Calculated properties

Q: What does r2SCAN give for As₂CdCoMgO₈ (P1)?
A: The electron effective mass is 0.40 m₀.

Q: What does PBEsol give for Li₂Na₃O₅Sb (Cm)?
A: The electron effective mass is 0.40 m₀.

Q: What does r2SCAN give for La2BiSbO4Te2 (Amm2)?
A: The electron effective mass is 0.21 m₀.

Q: What does r2SCAN+D3(BJ) give for AsP5 (Cm)?
A: The electron effective mass is 0.30 m₀.

Q: What does mBEEF give for ClI₃In₂RbTl (Pm)?
A: The electron effective mass is 0.48 m₀.

Q: What does PBEsol give for Pb5CdS6 (C2/m) (remark: doubtful)?
A: The electron effective mass is 0.20 m₀.

Q: What does WC give for Cs₂Ni₃Te₄ (Fmmm) (remark: doubtful: the gap is so narrow that the bands may be inverted)?
A: The electron effective mass is 0.83 m₀.

Q: What does HSE12s give for a sheet of Hf2Ti2SnS10 (C2/m) (2 layers)?
A: The electron effective mass is 0.44 m₀.